{"formula": "tetragonal TaMn5Al4", "sg": "P4/mmm", "case": "(1 1 0) slab, 8.4-Å-thick slab", "xc": "r2SCAN", "net magnetic moment μ [Bohr magnetons per atom]": 1.5}
{"formula": "tetragonal ScZr12Zn3", "sg": "P4/mmm", "case": "W_Zr defect (site 3 of 5), sublattice concentration 1/24", "xc": "HSE06", "energy of substitution [eV]": 1.0}
{"formula": "orthorhombic Ni4GeSi", "sg": "Pmn2_1", "xc": "BLYP", "remark": "doubtful: it includes the strain energy of another functional's geometry", "E_f [eV/atom]": -0.2}
{"formula": "monoclinic Ba4Sr3Ca2", "sg": "C2/m", "case": "(1 0 0) slab, 9.0-Å-thick slab", "xc": "PBEsol", "density of electronic states g(E) within roughly 0.2 eV on either side of the Fermi level [states/eV per atom]": 2.350}
{"formula": "Cr3Si-type Ti3Pt", "case": "Fe_Ti defect, sublattice concentration 1/24", "xc": "SOGGA", "remark": "doubtful: it includes the strain energy of another functional's geometry", "energy of substitution [eV]": 0.1}
{"formula": "monoclinic Zn2Si2As3Sb", "sg": "C2", "case": "Ge_Sb defect, sublattice concentration 1/4", "xc": "HSE06", "remark": "doubtful: it includes the strain energy of another functional's geometry", "energy of substitution [eV]": 1.0}
{"formula": "monoclinic LiInW2O8", "sg": "C2/c", "case": "Cl_O defect (site 4 of 4), sublattice concentration 1/32", "xc": "HSE06", "calculated largest energy gap near the Fermi level [eV]": 3.207, "calculated occupied-unoccupied gap [eV]": 1.361, "total spin magnetic moment of the cell [μ_B]": 1, "highest spin moment of any atom [μ_B]": 0.413}
{"formula": "rhombohedral La8Bi3Te4Se", "sg": "R-3m", "case": "Sb_Bi defect, sublattice concentration 1/6", "xc": "PBEsol", "energy of substitution [eV]": -0.5}
{"formula": "tetragonal K2MnI2Cl4", "sg": "I4/mmm", "xc": "PBEsol", "remark": "doubtful: the cell and its end members may not have kept one structure", "energy of mixing ΔE_mix (reference states: K2MnCl6 and K2MnI6, both in space group Fm-3m) [meV per atom]": 14.66}
{"formula": "1T-ZrTe2", "sg": "P-3m1", "case": "Re substituting for Zr, 1 in 9", "xc": "optB86b-vdW", "remark": "doubtful", "total spin magnetic moment of the cell [μ_B]": 1.41}
{"formula": "tetragonal LaYSc8Ni10", "sg": "I4/mmm", "xc": "SOGGA", "density of electronic states g(E) within roughly 0.4 eV on either side of the Fermi level [states/eV per atom]": 0.716}
{"formula": "monoclinic Ca2Pt2In", "sg": "C2/c", "case": "(1 0 0) slab, 19.3-Å-thick slab", "xc": "r2SCAN+SOC", "vacuum work function [eV]": 3.3}
{"formula": "Ga3P2As", "sg": "P63mc", "case": "neutral As vacancy, 36-atom cell", "xc": "PBEsol", "remark": "doubtful", "total spin magnetic moment of the cell [μ_B]": 0.500, "highest spin moment of any atom [μ_B]": 0.052}
{"formula": "hexagonal Ca3ZnAl3Ge2", "sg": "P-62m", "case": "(10-10) slab, 18.1-Å-thick slab", "xc": "r2SCAN+SOC", "vacuum work function [eV]": 2.9}
{"formula": "trigonal Bi4As2S3", "sg": "P-3m1", "case": "Te_S defect (3-fold site), sublattice concentration 1/12", "xc": "LDA", "remark": "doubtful: it includes the strain energy of another functional's geometry", "energy of substitution [eV]": 0.3}
{"formula": "LaAuSTe", "sg": "Pbcm", "case": "neutral Au vacancy, 32-atom cell", "xc": "r2SCAN", "calculated largest energy gap near the Fermi level [eV]": 0.917, "calculated occupied-unoccupied gap [eV]": 0.000}
{"formula": "2H-NbSe2", "sg": "P6_3/mmc", "case": "Sb_Se defect, sublattice concentration 1/36", "xc": "r2SCAN+D3(BJ)", "lattice parameter a [Å]": 3.462, "length of lattice vector c [Å]": 12.88, "average of the 3 shortest interatomic distances from the doping site [Å]": 2.832, "relative change in volume per atom [%]": -0.258}
{"formula": "famatinite-type Cu3AsSe4", "case": "B substituting for Cu (site 1 of 2), 1 in 12", "xc": "HSE06", "density of electronic states g(E) within roughly 0.4 eV on either side of the Fermi level [states/eV per atom]": 0.240}
{"formula": "triclinic Rh2Pd13", "sg": "P-1", "xc": "PBEsol", "lowest optical phonon frequency at Γ (imaginary shown as negative) [cm-1]": 90.39}
{"formula": "monoclinic Rb3RhCl5F", "sg": "Cm", "xc": "HSE06", "remark": "doubtful: the cell and its end members may not have kept one structure", "energy of mixing ΔE_mix (reference states: Rb3RhCl6 and Rb3RhF6, both in space group P-3m1) [meV per atom]": 6.329}
{"formula": "tetragonal RhNi2Al3", "sg": "P4/mmm", "xc": "PBEsol", "remark": "without LO-TO splitting", "highest optical phonon frequency at Γ [cm-1]": 377}
{"formula": "hexagonal RhCu3Ga3", "sg": "P6_3/m", "case": "(0001) slab, 4.1-Å-thick slab", "xc": "r2SCAN", "density of electronic states g(E) within roughly 0.2 eV on either side of the Fermi level [states/eV per atom]": 0.709}
{"formula": "tetragonal U2Co2In", "sg": "P4/mbm", "case": "(1 0 0) slab, 7.3-Å-thick slab", "xc": "PBEsol", "surface energy σ [J/m²]": 1.9}
{"formula": "orthorhombic CaZn2AlSn", "sg": "F222", "xc": "HSE06", "remark": "doubtful", "density of electronic states g(E) within roughly 0.4 eV on either side of the Fermi level [states/eV per atom]": 0.214}
{"formula": "hexagonal CoPt5", "sg": "P-62m", "case": "(10-10) slab, 16.4-Å-thick slab", "xc": "WC", "density of electronic states g(E) within roughly 0.2 eV on either side of the Fermi level [states/eV per atom]": 1.597, "DOS spin polarization near E_F [%]": -27.60, "highest spin moment of any atom [μ_B]": 2.092}
{"formula": "cubic Sr2FeNiO6", "sg": "Fm-3m", "case": "Ni_Fe^{×} defect, 40 atoms per supercell", "xc": "vdW-DF", "remark": "doubtful", "DOS spin polarization near E_F [%]": -24.34, "total spin magnetic moment of the cell [μ_B]": 13.24}
{"formula": "monoclinic K2ZrF6", "sg": "C2/c", "case": "O_F defect (5-fold site), sublattice concentration 1/24", "xc": "r2SCAN", "total spin magnetic moment of the cell [μ_B]": 1, "highest spin moment of any atom [μ_B]": 0.846}
{"formula": "4H(a)-TaSe2", "case": "2D sheet, 3 monolayers", "xc": "r2SCAN+rVV10", "density of electronic states g(E) within roughly 0.2 eV on either side of the Fermi level [states/eV per atom]": 0.771}
{"formula": "orthorhombic GaAlNAs", "sg": "Pmn2_1", "case": "(1 0 0) slab, 5.2-Å-thick slab", "xc": "mBEEF", "calculated E_gap [eV]": 1.2}
{"formula": "trigonal Cu9Co2Sb", "sg": "P-3m1", "xc": "r2SCAN", "remark": "not the ground state", "mass per unit volume [g/cm3]": 8.982, "nearest-neighbor distance averaged over all atoms [Å]": 2.543, "lattice parameter a [Å]": 5.230, "length of lattice vector c [Å]": 6.335, "average nearest-neighbor distance around Sb (CN = 12) [Å]": 2.646, "average nearest-neighbor distance around Co (CN = 12) [Å]": 2.586}
{"formula": "Y4Ag", "sg": "I4/m", "case": "neutral Ag vacancy, 25-atom cell", "xc": "MS0", "density of electronic states g(E) within roughly 0.4 eV on either side of the Fermi level [states/eV per atom]": 1.343}
{"formula": "FeCoSi", "sg": "Pnma", "case": "(010) surface, 3.7 Å film", "xc": "LDA", "remark": "doubtful: it includes the strain energy of another functional's geometry", "surface energy σ [J/m²]": 2.7}